Simulation summary

Q: What does r2SCAN give for Hf3SiN (Cmcm)?
A: The bulk modulus is 186 GPa.